Calculated properties

Task: estimate the r2SCAN on HSE06 geometries result for a pair made of a vacancy on the In sublattice and a N-for-O substitution in bixbyite In2O3 (space group Ia-3) (charge 0, spin 1, on the In site with 6 O at a mean 2.19 Å, about C1 symmetry, nucleus: In with 5 O at 2.10 to 2.20 Å and 1 N at 2.54 Å, 2.54 Å from the atom with the most spin).
Answer: quadrupole coupling eQVzz/h of ¹¹⁵In 258 MHz and net spin on the atom (in its Voronoi cell) 0.028 electrons